Relaxed structures from a DFT study of Ti(N(CH3)2)2Cl2 adsorbed on Si/Ti-terminated C54-TiSi2(131) (axes a < b < c)

They can include metastable forms and reference structures, such as a clean host or a free molecule. Learned potentials proposed many of the starting structures, and made any amorphous part.

A slab (C4Cl2H12N2Si48Ti25), relaxed in rev-vdW-DF2 with the first 36 atoms held:
93
Lattice="11.2998 0 0 -0.3276 9.7828 0 0 0 25" pbc="T T F"
Ti 2.534 0.134 6.02
Si -0.004 1.211 6
Si 8.731 2.317 6.04
Ti 6.192 3.394 6.02
Si 3.653 4.472 6
Si 1.088 5.578 6.04
Ti 9.849 6.655 6.02
Si 7.311 7.733 6
Si 4.746 8.839 6.04
Si 6.667 0.95 6.575
Si 4.103 2.057 6.615
Ti 1.564 3.134 6.596
Si 10.325 4.211 6.575
Si 7.76 5.317 6.615
Ti 5.221 6.395 6.596
Si 2.682 7.472 6.575
Si 0.117 8.578 6.615
Ti 8.879 9.656 6.596
Si 4.083 0.167 8.302
Si 1.518 1.274 8.342
Ti 10.279 2.351 8.322
Si 7.74 3.428 8.302
Si 5.175 4.535 8.342
Ti 2.636 5.612 8.322
Si 0.098 6.689 8.302
Si 8.832 7.796 8.342
Ti 6.294 8.873 8.322
Si 8.189 1.013 8.918
Ti 5.651 2.09 8.898
Si 3.112 3.168 8.878
Si 0.547 4.274 8.918
Ti 9.308 5.351 8.898
Si 6.769 6.428 8.878
Si 4.204 7.535 8.918
Ti 1.666 8.612 8.898
Si 10.427 9.69 8.878
Si 0.514 2.393 10.623
Si 4.181 5.654 10.601
Ti 10.382 7.846 10.647
Si 7.834 8.905 10.64
Si 5.585 0.238 10.695
Ti 3.054 1.336 10.665
Si 9.248 3.506 10.693
Ti 6.705 4.575 10.67
Si 1.599 6.781 10.674
Ti 9.739 1.027 11.206
Si 7.187 2.111 11.165
Ti 2.079 4.323 11.181
Si 10.875 5.405 11.17
Si 8.293 6.503 11.233
Si 3.218 8.679 11.194
Si 0.955 0.014 11.322
Si 4.605 3.279 11.266
Ti 5.749 7.554 11.264
Si 4.656 1.322 12.836
Ti 3.147 6.762 12.846
Si 1.961 2.478 12.93
Ti 10.795 3.571 12.885
Si 0.71 7.808 12.878
Si 9.409 8.961 12.931
Ti 7.153 0.264 12.999
Si 8.298 4.607 12.977
Si 5.608 5.665 12.962
Si 8.722 2.229 13.32
Si 3.521 4.311 13.447
Ti 9.89 6.517 13.438
Si 7.408 7.459 13.362
Si 4.683 8.646 13.427
Si 11.228 1.11 13.523
Si 1.105 5.39 13.546
Ti 2.557 0.064 13.642
Ti 6.176 3.255 13.572
H 1.778 8.536 15.292
Ti 5.077 0.451 15.355
Cl 7.615 0.279 15.467
N 2.933 0.714 15.604
H 4.666 6.795 15.658
H 2.954 2.819 15.836
Cl 5.699 2.887 15.886
C 1.86 9.335 16.09
H 1.387 2.051 16.198
C 2.483 1.937 16.285
H 0.831 9.602 16.382
N 4.779 8.711 16.488
C 4.966 7.288 16.595
H 6.03 7.036 16.788
H 2.376 8.804 16.908
H 2.745 1.908 17.36
H 4.366 6.861 17.422
H 5.276 0.744 17.591
C 5.011 9.421 17.735
H 6.019 9.227 18.148
H 4.248 9.175 18.499

A slab (C4Cl2H12N2Si48Ti25), relaxed in rev-vdW-DF2 with the first 36 atoms held:
93
Lattice="11.2998 0 0 -0.3276 9.7828 0 0 0 25" pbc="T T F"
Ti 2.534 0.134 6.02
Si -0.004 1.211 6
Si 8.731 2.317 6.04
Ti 6.192 3.394 6.02
Si 3.653 4.472 6
Si 1.088 5.578 6.04
Ti 9.849 6.655 6.02
Si 7.311 7.733 6
Si 4.746 8.839 6.04
Si 6.667 0.95 6.575
Si 4.103 2.057 6.615
Ti 1.564 3.134 6.596
Si 10.325 4.211 6.575
Si 7.76 5.317 6.615
Ti 5.221 6.395 6.596
Si 2.682 7.472 6.575
Si 0.117 8.578 6.615
Ti 8.879 9.656 6.596
Si 4.083 0.167 8.302
Si 1.518 1.274 8.342
Ti 10.279 2.351 8.322
Si 7.74 3.428 8.302
Si 5.175 4.535 8.342
Ti 2.636 5.612 8.322
Si 0.098 6.689 8.302
Si 8.832 7.796 8.342
Ti 6.294 8.873 8.322
Si 8.189 1.013 8.918
Ti 5.651 2.09 8.898
Si 3.112 3.168 8.878
Si 0.547 4.274 8.918
Ti 9.308 5.351 8.898
Si 6.769 6.428 8.878
Si 4.204 7.535 8.918
Ti 1.666 8.612 8.898
Si 10.427 9.69 8.878
Si 0.52 2.384 10.61
Si 4.183 5.67 10.619
Si 7.838 8.885 10.628
Si 5.578 0.268 10.685
Ti 3.042 1.344 10.676
Si 9.274 3.496 10.664
Ti 6.713 4.593 10.699
Si 1.598 6.774 10.674
Ti 10.364 7.845 10.679
Si 3.212 8.674 11.135
Ti 9.738 1.023 11.197
Si 7.228 2.142 11.191
Si 4.62 3.267 11.249
Ti 2.098 4.304 11.167
Si 10.882 5.389 11.191
Si 0.937 0.009 11.282
Si 8.315 6.472 11.268
Ti 5.749 7.579 11.321
Ti 7.116 0.276 12.858
Ti 10.804 3.509 12.866
Si 8.346 4.533 12.938
Ti 3.151 6.801 12.863
Si 0.712 7.794 12.865
Si 4.645 1.392 12.964
Si 1.975 2.507 12.976
Si 5.71 5.696 13.01
Si 9.275 8.985 13.014
Si 4.557 8.806 13.345
Ti 2.51 0.032 13.425
Si 11.263 1.019 13.495
Si 8.781 2.05 13.471
Si 3.58 4.332 13.452
Si 1.173 5.311 13.466
Ti 6.239 3.296 13.556
Ti 9.899 6.445 13.607
Si 7.312 7.55 13.659
H 10.501 7.683 15.373
Ti 7.681 5.664 15.454
N 9.74 5.688 15.532
N 6.896 7.626 15.526
H 5.004 6.638 15.626
H 9.511 3.593 15.789
H -0.104 4.171 15.812
H 8.592 8.882 15.832
Cl 6.401 3.607 15.89
H 4.945 8.389 15.951
C 10.162 4.414 16.131
C 10.482 6.82 16.093
C 5.543 7.473 16.102
H 7.017 9.654 16.141
C 7.59 8.715 16.249
H 0.231 6.542 16.288
H 10.015 7.201 17.017
H 10.108 4.463 17.231
H 5.641 7.272 17.18
H 7.673 8.454 17.315
Cl 7.763 5.774 17.8

A slab (C4Cl2H12N2Si48Ti25), relaxed in rev-vdW-DF2 with the first 36 atoms held:
93
Lattice="11.2998 0 0 -0.3276 9.7828 0 0 0 25" pbc="T T F"
Ti 2.534 0.134 6.02
Si -0.004 1.211 6
Si 8.731 2.317 6.04
Ti 6.192 3.394 6.02
Si 3.653 4.472 6
Si 1.088 5.578 6.04
Ti 9.849 6.655 6.02
Si 7.311 7.733 6
Si 4.746 8.839 6.04
Si 6.667 0.95 6.575
Si 4.103 2.057 6.615
Ti 1.564 3.134 6.596
Si 10.325 4.211 6.575
Si 7.76 5.317 6.615
Ti 5.221 6.395 6.596
Si 2.682 7.472 6.575
Si 0.117 8.578 6.615
Ti 8.879 9.656 6.596
Si 4.083 0.167 8.302
Si 1.518 1.274 8.342
Ti 10.279 2.351 8.322
Si 7.74 3.428 8.302
Si 5.175 4.535 8.342
Ti 2.636 5.612 8.322
Si 0.098 6.689 8.302
Si 8.832 7.796 8.342
Ti 6.294 8.873 8.322
Si 8.189 1.013 8.918
Ti 5.651 2.09 8.898
Si 3.112 3.168 8.878
Si 0.547 4.274 8.918
Ti 9.308 5.351 8.898
Si 6.769 6.428 8.878
Si 4.204 7.535 8.918
Ti 1.666 8.612 8.898
Si 10.427 9.69 8.878
Si 0.517 2.381 10.633
Si 4.174 5.653 10.618
Si 7.852 8.92 10.611
Si 5.585 0.261 10.683
Ti 3.06 1.33 10.669
Si 9.261 3.51 10.689
Ti 6.71 4.605 10.669
Si 1.611 6.768 10.683
Ti 10.37 7.836 10.66
Si 7.215 2.158 11.19
Ti 2.103 4.288 11.177
Si 10.873 5.386 11.208
Ti 5.745 7.581 11.171
Si 3.244 8.662 11.165
Si 0.666 9.74 11.201
Ti 9.735 1.041 11.348
Si 4.614 3.268 11.291
Si 8.283 6.534 11.258
Ti 7.126 0.233 12.86
Si 4.688 1.293 12.902
Si 8.276 4.627 12.87
Si 5.594 5.747 12.926
Ti 3.142 6.804 12.87
Si 0.685 7.766 12.946
Si 2.034 2.467 12.96
Ti 10.787 3.496 12.966
Si 9.259 8.876 13.006
Si 0.149 0.844 13.331
Si 8.564 2.181 13.409
Si 1.139 5.335 13.431
Si 7.168 7.561 13.45
Ti 2.252 9.751 13.429
Si 3.588 4.333 13.493
Si 4.764 8.619 13.527
Ti 6.203 3.319 13.601
Ti 9.855 6.445 13.637
Cl 10.765 2.851 15.427
Ti 8.685 4.053 15.399
N 6.57 3.644 15.621
N 9.536 6.026 15.668
H 6.059 5.704 15.804
H 6.725 1.523 15.864
H 0.258 5.354 15.957
H 7.638 6.968 15.974
H 5.119 2.214 16.266
C 6.211 2.384 16.316
H 4.797 4.577 16.335
C 5.888 4.752 16.323
C 10.829 6.035 16.412
C 8.632 6.919 16.436
H -0.049 7.057 16.418
H 9.04 7.946 16.454
H 6.512 2.44 17.376
H 6.247 4.827 17.364
H 10.659 5.716 17.454
H 8.533 6.558 17.474
Cl 8.75 3.801 17.715

A slab (C4Cl2H12N2Si48Ti25), relaxed in rev-vdW-DF2 with the first 36 atoms held:
93
Lattice="11.2998 0 0 -0.3276 9.7828 0 0 0 25" pbc="T T F"
Ti 2.534 0.134 6.02
Si -0.004 1.211 6
Si 8.731 2.317 6.04
Ti 6.192 3.394 6.02
Si 3.653 4.472 6
Si 1.088 5.578 6.04
Ti 9.849 6.655 6.02
Si 7.311 7.733 6
Si 4.746 8.839 6.04
Si 6.667 0.95 6.575
Si 4.103 2.057 6.615
Ti 1.564 3.134 6.596
Si 10.325 4.211 6.575
Si 7.76 5.317 6.615
Ti 5.221 6.395 6.596
Si 2.682 7.472 6.575
Si 0.117 8.578 6.615
Ti 8.879 9.656 6.596
Si 4.083 0.167 8.302
Si 1.518 1.274 8.342
Ti 10.279 2.351 8.322
Si 7.74 3.428 8.302
Si 5.175 4.535 8.342
Ti 2.636 5.612 8.322
Si 0.098 6.689 8.302
Si 8.832 7.796 8.342
Ti 6.294 8.873 8.322
Si 8.189 1.013 8.918
Ti 5.651 2.09 8.898
Si 3.112 3.168 8.878
Si 0.547 4.274 8.918
Ti 9.308 5.351 8.898
Si 6.769 6.428 8.878
Si 4.204 7.535 8.918
Ti 1.666 8.612 8.898
Si 10.427 9.69 8.878
Si 0.523 2.36 10.628
Si 4.176 5.639 10.606
Si 7.84 8.935 10.62
Si 5.585 0.255 10.68
Ti 3.049 1.324 10.68
Si 9.242 3.529 10.683
Ti 6.701 4.605 10.679
Si 1.629 6.757 10.658
Ti 10.366 7.862 10.708
Si 7.198 2.152 11.132
Ti 2.09 4.282 11.201
Si 10.879 5.412 11.196
Si 8.281 6.523 11.239
Ti 5.753 7.562 11.155
Si 3.251 8.646 11.174
Ti 9.736 1.057 11.334
Si 4.597 3.265 11.286
Si 0.677 9.733 11.266
Ti 7.133 0.285 12.864
Si 4.689 1.27 12.893
Ti 10.781 3.542 12.854
Ti 3.162 6.778 12.86
Si 1.982 2.449 13.017
Si 8.301 4.671 12.994
Si 5.624 5.767 12.969
Si 0.706 7.801 12.968
Si 9.374 8.981 13.065
Si 8.533 2.296 13.327
Ti 6.164 3.297 13.432
Si 7.23 7.598 13.391
Si 3.613 4.299 13.492
Si 1.135 5.332 13.451
Si 4.828 8.567 13.483
Ti 2.263 9.707 13.521
Ti 9.899 6.582 13.614
Si 0.028 1.042 13.665
N 10.972 1.099 15.531
Ti -0.119 8.811 15.454
H 8.919 0.527 15.616
N 10.102 6.994 15.668
Cl 2.235 9.154 15.828
H 1.583 1.998 15.853
H 9.225 2.248 15.969
H 8.196 7.921 15.954
C 9.617 1.224 16.104
H 0.694 6.076 16.082
H 0.183 3.041 16.217
C 0.573 2.011 16.279
H 10.587 5.007 16.281
H 8.218 6.168 16.263
C 10.948 6.041 16.427
C 8.8 7.101 16.369
H 9.664 0.99 17.179
H 0.622 1.692 17.33
H 8.968 7.3 17.441
H 10.926 6.285 17.501
Cl -0.226 8.887 17.806

A slab (C4Cl2H12N2Si48Ti25), relaxed in rev-vdW-DF2 with the first 36 atoms held:
93
Lattice="11.2998 0 0 -0.3276 9.7828 0 0 0 25" pbc="T T F"
Ti 2.534 0.134 6.02
Si -0.004 1.211 6
Si 8.731 2.317 6.04
Ti 6.192 3.394 6.02
Si 3.653 4.472 6
Si 1.088 5.578 6.04
Ti 9.849 6.655 6.02
Si 7.311 7.733 6
Si 4.746 8.839 6.04
Si 6.667 0.95 6.575
Si 4.103 2.057 6.615
Ti 1.564 3.134 6.596
Si 10.325 4.211 6.575
Si 7.76 5.317 6.615
Ti 5.221 6.395 6.596
Si 2.682 7.472 6.575
Si 0.117 8.578 6.615
Ti 8.879 9.656 6.596
Si 4.083 0.167 8.302
Si 1.518 1.274 8.342
Ti 10.279 2.351 8.322
Si 7.74 3.428 8.302
Si 5.175 4.535 8.342
Ti 2.636 5.612 8.322
Si 0.098 6.689 8.302
Si 8.832 7.796 8.342
Ti 6.294 8.873 8.322
Si 8.189 1.013 8.918
Ti 5.651 2.09 8.898
Si 3.112 3.168 8.878
Si 0.547 4.274 8.918
Ti 9.308 5.351 8.898
Si 6.769 6.428 8.878
Si 4.204 7.535 8.918
Ti 1.666 8.612 8.898
Si 10.427 9.69 8.878
Si 0.52 2.401 10.623
Si 4.168 5.639 10.616
Si 7.825 8.913 10.646
Si 5.625 0.232 10.66
Ti 3.044 1.343 10.676
Si 9.246 3.515 10.683
Ti 6.715 4.574 10.665
Si 1.595 6.785 10.694
Ti 10.354 7.864 10.693
Ti 9.749 1.038 11.146
Si 7.229 2.119 11.219
Ti 2.088 4.301 11.235
Si 10.87 5.417 11.165
Ti 5.747 7.538 11.181
Si 3.236 8.671 11.191
Si 4.626 3.264 11.264
Si 8.249 6.524 11.283
Si 0.637 9.781 11.258
Si 4.606 1.349 12.817
Ti 10.78 3.557 12.873
Si 8.319 4.542 12.873
Ti 3.131 6.78 12.871
Ti 7.091 0.308 13.011
Si 5.605 5.692 12.954
Si 0.688 7.863 12.962
Si 9.256 9.04 12.991
Si 1.992 2.495 13.077
Si 11.237 1.066 13.392
Ti 9.833 6.553 13.431
Si 4.73 8.6 13.396
Si 8.86 2.042 13.471
Si 1.021 5.442 13.465
Si 7.247 7.541 13.474
Ti 2.586 0.066 13.61
Ti 6.241 3.196 13.646
Si 3.538 4.351 13.574
Ti 3.866 2.342 15.329
Cl 6.215 1.218 15.367
N 2.891 0.396 15.672
Cl 5.73 4.154 15.843
H 0.972 1.327 15.916
H 1.175 4.387 15.945
H 4.319 9.002 16.035
H 0.681 9.361 16.293
C 1.577 0.525 16.356
H 2.789 8.209 16.469
C 3.324 9.177 16.455
N 2.801 3.25 16.594
C 1.738 4.179 16.864
H 2.137 5.138 17.255
H 1.723 0.751 17.428
H 4.346 2.124 17.543
H 3.437 9.511 17.505
H 1.038 3.773 17.621
C 3.529 2.845 17.787
H 4.027 3.702 18.276
H 2.873 2.333 18.515
